Crystal & Space group & System & Functional & Remark & Result \\
\hline
KDyS2 & R-3m & K on Dy's site, in the growth that favours it most & r2SCAN+rVV10 with HSE06 band edges & further charges may be stable & defect formation energy at mid-gap 0.79 eV \\
NbMnGe & P-62m & (11-21) surface, ending in MnGe over Nb and, on the other side, ending in 2 Ge over 2 Nb & DFT (r2SCAN) & - & average surface energy of the two slab faces 1.82 J m-2; average tensile surface stress (τ11 + τ22)/2 1.6 N/m \\
Hf1 Ni1 Zn5 & P4/mmm & (100) surface, terminated by 3 Zn, with HfNiZn2 beneath & DFT (r2SCAN) & - & E_vac − EF 3.93 eV \\
β-boron oxide & - & vacant B site, in the growth that favours it most & r2SCAN with HSE06 band edges & - & defect formation energy at mid-gap -0.32 eV \\
Te2 Y1 & P4/nmm & (100) surface, terminated by half a plane of Te2 Y1, with Te2 Y1 beneath & r2SCAN+rVV10 & - & average surface stress (fxx + fyy)/2 (positive in tension) 0.8 N/m \\
Co1 Fe1 Hf4 & I422 & (211) surface, Co-terminated, with Hf beneath and, on the other side, Fe-terminated, with Hf beneath & DFT (r2SCAN) & - & average surface energy of the two slab faces 2.07 J m-2; average tensile surface stress (τ11 + τ22)/2 1.3 N/m \\
Ga1 In1 S3 & Cmc2_1 & Mg replacing In & r2SCAN+rVV10 with HSE06 band edges & further charges may be stable & zero-phonon line (ZPL) for electron capture at q = 0 2.16 eV; Franck-Condon shift dFC for capture of an electron by a center of charge 0 0.51 eV; mean phonon energy Eph for capture of an electron by the 0 charge state 28 meV; HR factor S, lower limit (e⁻ capture, charge state 0) 18.2; classical CC-diagram barrier to nonradiative electron trapping by a defect of charge 0 1.34 eV; luminescence peak if a centre of charge 0 captures an electron radiatively 1.65 eV \\
Ba1 Pd1 Te1 & I4_1md & self-trapped hole (STH) & r2SCAN+rVV10 & no self-trapped carrier was found & self-trapping energy EST 0.00 eV \\
As2S3O12 & P21/c & (010) surface, ending in O (out of AsO3) over SO (out of SO4), O (out of SO3), AsO2 (out of AsO3), half a plane of As2O2, O (out of AsO3), SO, SO2 (out of SO3), 3 O (out of SO4), SO4, SO3, SO, AsO2 (out of AsO3) and As2O2, from the bulk band edges & hybrid DFT (HSE06) & - & E_vac − E_VBM 9.52 eV \\
β-silicon nitride & - & migration of the H interstitial, charge state +1 & hybrid DFT (HSE06) & this method missed its lab check & migration energy Em parallel to [0 0 1] 1.24 eV \\
CdZn2S3 & Cc & (101) surface, ending in S over CdZn2S, from the bulk band edges & hybrid DFT (HSE06) & - & electron affinity (EA) 3.83 eV \\
Mg2 N3 V1 & Cmc2_1 & Si replacing vanadium & r2SCAN with HSE06 band edges & further charges may be stable & unpaired-spin count for q = 0 1; unpaired-spin count for q = -1 0.00 \\